## monoclinic SbGaSe2Te (C2/m, #12), (100) biaxial strain, ε = +1%
LDA results
average DOS within approximately ±0.2 eV of the Fermi level: 0.296 states/eV per atom

## WGeSi (Cm), +1.2% uniaxial strain along [100]
PBEsol results
average DOS within approximately ±0.2 eV of the Fermi level: 0.171 states/eV per atom
strain energy E_s: 2.671 meV/atom
σ (uniaxial, tension positive): 4.907 GPa

## trigonal AuInAsI (P3m1, #156)
PBE+D3(BJ) results
average DOS within approximately ±0.2 eV of the Fermi level: 0.537 states/eV per atom
average electron speed at the Fermi level: 4.760 10⁵ m/s

## cubic PtIn2 (Fm-3m, #225)
PBE results
average DOS within approximately ±0.2 eV of the Fermi level: 0.401 states/eV per atom
average electron speed at the Fermi level: 11.03 10⁵ m/s

## Cr4N (P-43m)
LAK results
average DOS within approximately ±0.2 eV of the Fermi level: 1.387 states/eV per atom

## B20 MnSi (P213), +1.6% uniaxial strain along [111], other dimensions held
LDA results
average DOS within approximately ±0.2 eV of the Fermi level: 0.916 states/eV per atom
spin polarization near the Fermi level: -11.49 %
largest local magnetic moment (spin contribution): 0.713 μ_B
strain energy E_s: 3.408 meV/atom
σ (uniaxial, tension positive): 6.694 GPa
observed: unstrained MnSi (B20, P213): ordered moment 0.4 μB (for Mn, approximate, helical ordered state)

## Ca2TaTiO6 (P4/mmm), at 2.5 GPa
LDA results
average DOS within approximately ±0.2 eV of the Fermi level: 0.186 states/eV per atom

## cubic SiSn (Fm-3m, #225)
LDA results
average DOS within approximately ±0.2 eV of the Fermi level: 0.521 states/eV per atom
average electron speed at the Fermi level: 12.92 10⁵ m/s
energy relative to the Cm phase: 143.7 meV/atom

## cubic MnFe (Pm-3m, #221), +1.5% strain applied along the [111] axis
LDA results
average DOS within approximately ±0.2 eV of the Fermi level: 1.201 states/eV per atom
average electron speed at the Fermi level: 2.957 10⁵ m/s
spin polarization near the Fermi level: 51.28 %
largest local magnetic moment (spin contribution): 1.630 μ_B

## RuPdGe (P4/nmm)
WC results
average DOS within approximately ±0.2 eV of the Fermi level: 1.263 states/eV per atom

## cubic Cu3GaN (Pm-3m, #221)
PBE results
average DOS within approximately ±0.2 eV of the Fermi level: 0.378 states/eV per atom

## orthorhombic PtSi (Pnma), -0.75% biaxial strain in the (010) plane
PBEsol results
average DOS within approximately ±0.2 eV of the Fermi level: 0.224 states/eV per atom
strain energy E_s: 1.128 meV/atom
mean biaxial stress (tension positive): -1.778 GPa